DFT results

When CdSn3O4 in P4mm is calculated with revPBE (remark: doubtful: it includes the strain energy of another functional's geometry), the formation energy is -0.98 eV/atom.
When ordered Mg0.8Hg0.2O in Immm, No. 71 is calculated with LDA, the density is 6.169 g/cm³, the mean distance to the nearest neighbour is 2.070 Å, the lattice constant a is 3.032 Å, the lattice constant b is 4.306 Å, the lattice constant c is 15.58 Å and the mean distance from the Hg site to its 6 nearest neighbours is 2.321 Å.